Task: estimate the PBEsol ΔSCF on r2SCAN geometries result for Ta on Zr's site next to a vacancy of O in monoclinic ZrO2 (P21/c) (charge -3, on the O site with 3 Zr at 2.05 to 2.16 Å, atom: Ta with 4 O at 2.03 to 2.17 Å and 2 Zr at 2.77 to 2.83 Å, part of the defect) (remark: such values missed their lab check, which had only other elements; the frozen core may make Ta's shifts 10 to 20% too large; less sure, as charge may have moved towards the hole).
Answer: ΔE$_{B}$(Ta 4f) relative to Ta_Zr (q = +1) -4.46 eV